Computed values

At the DFT (r2SCAN) level, P migration by the interstitial mechanism in IrSi in Pnma (at rest P takes a site of Si and pushes that atom out) (remark: not checked against measurements; the lowest interstitial has a host atom off its site, which may take a high barrier to reach; in the undisturbed crystal it would dissolve less, bind to vacancies more strongly and perhaps move faster; one hop wasn't confirmed by a DFT saddle, so a barrier may be higher) shows an Em along [010] (no ZPE) of 1.33 eV and a migration energy Em along [010] including zero-point energy of 1.31 eV.